Calculated properties

[RPBE//rev-vdW-DF2] reaction HfH(NH2)CpCl* → Hf(NH2)CpCl* + H* on Hf/N-terminated HfN(100) (remark: this method puts whole depositions too far uphill): reaction energy at infinite separation of the adsorbed species = 0.61 eV
[hybrid DFT (HSE06)] tetragonal STO [I4/mcm, tetragonal], iridium at the titanium position, charge 0, spin 1/2, about C1 symmetry, nucleus: O with 2 Ti at 1.88 to 2.03 Å and 2 Sr at 2.67 to 2.69 Å, 4.44 Å from the atom with the most spin (remark: some of the distortion may be the host's own): ¹⁷O Fermi contact term = -0.86 MHz, ¹⁷O anisotropic HFCC A_aniso (A∥ = A_iso + 2A_aniso) = -1.19 MHz, ¹⁷O quadrupole coupling constant = -1.01 MHz, electric field gradient asymmetry parameter = 0.06, N↑ − N↓ in the atom's Voronoi cell = 0.007 electrons, p-projected spin magnetization within the atom's PAW sphere = 0.005 electrons
[DFT (PBEsol)] single Zr adatom on monolayer MoTe₂ (remark: the same calculation in r2SCAN+rVV10 missed its lab check on metal adatoms; a closer site of lower spin may have been missed): adatom binding energy relative to the free atom (negative = bound) = -2.781 eV
[DFT (PBEsol)] HfO₂:Ti (Pca2₁, Ti on 6.25% of cation sites), (001) film, +2% biaxial strain, Hf₃₀Ti₂O₆₄ SQS cell, homogeneous polarization switching with polar and spacer layers interchanged (remark: the same calculation in r2SCAN+rVV10 missed its lab check; probably an upper bound; real films switch at far lower fields): forward-switching intrinsic E_c, from the steepest gradient of the energy–polarization path = 33.1 MV/cm, backward-switching intrinsic E_c, from the steepest gradient of the energy–polarization path = 27.6 MV/cm
[r²SCAN+rVV10] amorphous Hf2Si2O5N2, reaction Hf-O + NH3 → Hf-NH2 + H-O of one molecule with one Hf-O bond, at one 2.02 Å bond picked for a low transition state, with the attacked Hf bonded to 6 O, and the leaving O to 2 Hf at an angle of 104° to the bond (remark: barely checked against measurements; a learned potential made the glass; other bonds change too; probably about 0.2 eV too low, to judge by coupled cluster on molecules; the search is unsure in glasses with a metal; includes a lasting rearrangement of the glass): transition-state energy relative to the gas-phase molecule and pristine glass = -0.18 eV
[BEEF-vdW on rev-vdW-DF2 geometries] bare Rh(111) surface, ordered monolayer of the phosphonic acid C12H27O3P (R-PO(OH)2 → RPO3* + H2, R = dodecyl), packing density 4.02 molecules/nm², 1 per supercell (remark: not checked against measurements): reaction energy per molecule relative to the uncoated surface and gas-phase molecules (negative = favorable) = -1.11 eV, bare-surface work function Φ_0 = 5.36 eV
[hybrid DFT (HSE06)] InGaZnO4 [P2/m], W on Ga's site, Ga and Zn ordered in rows, charge +1, spin 1, about Cs symmetry, nucleus: Zn with 4 O at 1.95 to 2.03 Å, 3.24 Å from the atom with the most spin, mean of 2 alike (remark: the isotropic part lacks core polarization): isotropic hyperfine coupling constant of ⁶⁷Zn = 6.79 MHz, ⁶⁷Zn anisotropic hyperfine constant b (A∥ = a + 2b) = 0.18 MHz
[ωB97X-D3(BJ)] gaseous W(CO)4(NCMe)⁻, doublet, anion of: (acetonitrile)tetracarbonyltungsten: Hirshfeld spin population on the MeCN ligand = 0.26